Computed values

cubic CuCo4InSe8 (space group F-43m, no. 216)
functional: r2SCAN
calculated VBM–CBM gap: 0.35 eV

CaPtO3 (space group Cmcm), temperature: 300, mass of: Ca, mass: 87.6
functional: Boltzmann equation in the hybrid HSE06, with Ca's mass set to 87.6
⟨κl⟩ (300 K, BTE, HSE06, one element assigned a different mass): 24.75 W/(m K)
κL along the highest-κL direction with one element's mass modified (BTE, HSE06, 300 K): 43.00 W/(m K)
smallest eigenvalue of κ_lat (HSE06, phonon BTE, T = 300 K, one element's mass altered): 10.66 W/(m K)
lattice thermal conductivity anisotropy ratio κ_max/κ_min at 300 K (BTE, HSE06, one element's mass changed): 4.04
mean lattice thermal conductivity κl at 300 K from HSE06 Boltzmann transport, with all elements monoisotopic and one assigned a different mass: 25.70 W/(m K)
mean relative phonon linewidth at 300 K (BTE, HSE06, one element's mass changed): 0.73 %

hexagonal Re2B (space group P6_3/mmc, no. 194), spin-orbit: if heavy
functional: the bands' velocities (r2SCAN, with PBEsol's spin-orbit correction)
r2SCAN plasma energy including any spin-orbit correction: 5.83 eV

cubic Sc3Au3Sb4 (space group I-43d, no. 220)
functional: r2SCAN
αV/3 at 300 K (r2SCAN, full QHA): 16.5 ppm/°C
degree of cancellation of the positive thermal expansivity contribution by negative-γ phonon modes at T = 300 K (r2SCAN meta-GGA): 0.00 %

CaC6 (space group R-3m)
functional: r2SCAN
heat of formation: -0.06 eV per atom

12H-SiAlON (Al5SiO2N5) (space group P6_3mc, no. 186)
functional: HSE06
calculated direct band gap: 3.60 eV

cubic Cu4Si (space group P2_13, no. 198)
functional: r2SCAN
G: 57 GPa
Young's modulus E: 154 GPa

VO (space group P63/mmc), gap: HSE06, wavelength: 589, thickness: 500
functional: r2SCAN+U with independent particles and HSE06's gap, at long wavelengths
index of refraction n(λ → ∞) at the independent-particle level: 2.42
zero-frequency birefringence at the independent-particle level: 0.157

orthorhombic GaBi (gallium bismuthide) (space group Pbcm, no. 57)
functional: r2SCAN+rVV10
intermediate-to-maximum principal plasma frequency ratio: 0.52
solar absorptance of a flat surface: 33 %
light transmittance τv of a layer of thickness 10 nm under daylight illumination: 16 %
plasmonic figure of merit −ε′/ε″ at 633 nm: 0.58
633 nm reflectivity: 71 %
variation of reflectance R with polarisation at 633 nm: 28 points

Hf3CN (space group R-3)
functional: r2SCAN
ρ_calc: 13.08 g/cc
energy relative to competing phases: 145 meV per atom
atomisation energy per atom: 7.50 eV per atom
electronic density of states at the Fermi level N(EF): 0.68 per eV per atom

hexagonal YMg3N3 (space group P6_3/mmc, no. 194)
functional: r2SCAN
net spin moment: 0.00 Bohr magnetons per atom

tetragonal CuHgCdInS4 (space group I-4, no. 82)
functional: r2SCAN+rVV10
heat of formation: -0.56 eV per atom

triclinic CsGe2Br5 (space group P1, no. 1), (11-1) face
functional: r2SCAN+rVV10
γ_surf: 0.18 J m⁻²

Ba3Ca2Ge2N6 (space group C2/m), (11-2) surface
functional: r2SCAN
γ_surf: 0.68 J m⁻²

BiTe2 (space group C2/m), temperature: 600, bands: hse06, carriers: electrons, doping: 19
functional: perturbation theory (r2SCAN)
ε∞ (AMSET input): 21.2

orthorhombic Ag3SnGe4P6 (space group Fmm2, no. 42)
functional: Meep, on r2SCAN with the gap of HSE06
wire-grid polarizer extinction ratio at 365 nm: 65.9 dB
transmittance of the wire-grid polariser at a wavelength of 365 nm: 58 %

monoclinic CsGa11Sb12 (space group C2, no. 5), (100) face
functional: r2SCAN+rVV10
valence band maximum below the vacuum level: 1.61 eV

tetragonal Gd2Au4O9 (space group P4_2/mnm, no. 136)
functional: HSE06, on the structure from r2SCAN
high-frequency dielectric constant (HSE06): 5.44

tetragonal HfTaSi2AsSe (space group P4mm, no. 99), spin-orbit: if heavy
functional: the Boltzmann equation for a metal (on r2SCAN's electron-phonon coupling, with PBEsol's spin-orbit correction)
resistivity due to phonon scattering at 300 K, calculated with the r2SCAN functional and any correction for spin-orbit interaction: 40.68 μΩ cm
electrical resistivity due to phonon scattering at 300 K in the direction of highest conductivity (r²SCAN plus any spin-orbit coupling correction): 30.62 μΩ cm
ρ_max/ρ_min over directions (r2SCAN, SOC-corrected where applicable): 3.87
electron mean free path λ at 300 K (r2SCAN, with any SOC correction): 12.4 nm
Drude momentum relaxation time of electrons at 300 K in r2SCAN, with any spin-orbit coupling correction included: 23.9 fs
electrical resistivity of a square nanowire 8 nm wide at 300 K (r2SCAN, with any SOC correction): 71.0 μΩ cm

half-Heusler MnIrSb
functional: r2SCAN
ρ_calc: 10.72 g/cc
energy relative to competing phases: 32 meV per atom
atomisation energy per atom: 4.69 eV per atom
electronic density of states at the Fermi level N(EF): 0.52 per eV per atom

orthorhombic Sc2ZrN3 (space group Immm, no. 71)
functional: r2SCAN+rVV10
variation of reflectance R with polarisation at 633 nm: 23 points

CuSeO3 (space group Pbca)
functional: r2SCAN+U
ρ_calc: 4.91 g/cc
energy relative to competing phases: -7 meV per atom

tetragonal BeB2Se4 (space group I-4, no. 82)
functional: DD-r2SCANH with spin-orbit coupling
Eg^dir − Eg (DD-r2SCANH): 0.00 eV

ZnGa4N5 (space group I-4)
functional: r2SCAN
ρ_calc: 6.00 g/cc
energy relative to competing phases: 132 meV per atom
atomisation energy per atom: 4.07 eV per atom
electronic density of states at the Fermi level N(EF): 0.38 per eV per atom